FeCo2Pt [P4/mmm]
functional: DFT (PBEsol)
net spin moment: 1.59 μB per atom

Au1 La1 [R-3m]
functional: AM05
remark: doubtful: it includes the strain energy of another functional's geometry
E$_{form}$: -0.60 eV/atom

Co1 Sc1 Zn1 [Imma]
functional: AM05
calculated band gap E$_g$: 0.00 eV

Mn1 O8 Pb1 Sb2 [Cmmm]
functional: DFT (PBEsol)
incompressibility: 136 GPa

Al1 Ni1 Ti6 [Pm-3]
functional: r2SCAN meta-GGA
mean density of states in a window of roughly ±0.2 eV centred on E$_F$: 1.235 states/eV per atom
polycrystalline shear modulus in the Voigt-Reuss-Hill approximation: 34.10 GPa
Hill-averaged Young's modulus: 93.83 GPa
c$_{11}$: 204.1 GPa
c$_{12}$: 86.61 GPa
c$_{44}$: 23.31 GPa

Cr1 Ge1 Mn2 S6 [R3]
functional: MACE-MPA-0 (machine-learned potential)
c$_{44}$: 35.98 GPa
Poisson's ratio (Hill): 0.268
longitudinal sound speed in the polycrystalline material: 5.171 km/s
isotropic aggregate V$_S$: 2.913 km/s
Debye temperature (elastic): 368.2 K

K2Ga2As3 [P21/c], +0.75% uniaxial strain along [100]
functional: DFT-LDA
CBM effective mass: 0.13 m₀

Mo3 Ti1 [R-3m]
functional: DFT (PBEsol)
volume: 15.3 Å^3/atom

LaRuGeSi [P21/m]
functional: MACE-MPA-0 (machine-learned potential)
min. optical phonon freq. at Γ (imag. as negative): 63.89 cm^-1

Hf4 In1 Pd5 [P4/mmm]
functional: LDA (VWN)
mean density of states in a window of roughly ±0.2 eV centred on E$_F$: 0.796 states/eV per atom

In1 Nb2 [I4/mmm]
functional: r2SCAN meta-GGA
length of lattice vector a: 3.499 angstrom
c: 9.488 angstrom
D$_{calc}$: 8.597 g/cm³
nearest-neighbor distance averaged over all atoms: 2.873 angstrom

In4 Li1 Y5 [P4/mmm], at a pressure of 2 GPa
functional: DFT (PBEsol)
volume: 24.4 Å^3/atom

Sc3Pt2In [P4/mmm]
functional: r2SCAN meta-GGA
mean density of states in a window of roughly ±0.2 eV centred on E$_F$: 0.569 states/eV per atom

Nb1 Pt4 S1 Se9 [P3m1]
functional: rev-vdW-DF2
E$_{form}$: -0.47 eV/atom

Co4 Nb1 Ti5 [P4/mmm], at a pressure of 6 GPa
functional: OFR2
mean density of states in a window of roughly ±0.2 eV centred on E$_F$: 0.749 states/eV per atom
spin polarization near the Fermi level: 36.23 %
largest atomic spin magnetic moment: 1.066 μ_B

Ga1 N2 Ni1 Zr4 [P-6m2], (0001) biaxial strain, ε = -1.5%
functional: r2SCAN meta-GGA
volume: 15.2 Å^3/atom

Ba4 Ga6 O12 S1 [I-43m]
functional: DD-r²SCANH
calculated band gap E$_g$: 4.77 eV

As1 B1 Mn1 O1 [Pmc2$_1$], at a pressure of 12 GPa
functional: HSE06 hybrid DFT
calculated band gap E$_g$: 0.00 eV

Ga1 Ni1 Ta1 [Cmcm], -3% equibiaxial strain in (010), other strain components zero
functional: DFT (PBEsol)
mean density of states in a window of roughly ±0.2 eV centred on E$_F$: 0.428 states/eV per atom
total energy per atom referenced to zero strain: 36.08 meV per atom
avg. in-plane stress (+ = tension): -14.45 GPa

Li2 Nb6 O30 Ti7 [P3], -1.5% uniaxial strain parallel to [1-100]
functional: HSE06 hybrid DFT
remark: doubtful
CBM effective mass: 2.20 m₀

Hg1 In7 [Fm-3m]
functional: AM05
calculated band gap E$_g$: 0.00 eV

Cd2 Hg2 Mg1 Te5 [I-4m2], +2% uniaxial strain parallel to [001]
functional: PET-MAD-S 1.6 (machine-learned potential)
volume: 35.1 Å^3/atom

Cl3 Fe1 Rb1 [Pm-3m]
functional: SCAN+rVV10
net spin moment: 0.00 μB per atom

Au1 Mg2 Pt9 [P4/mmm]
functional: DFT (PBEsol)
E$_{form}$: -0.37 eV/atom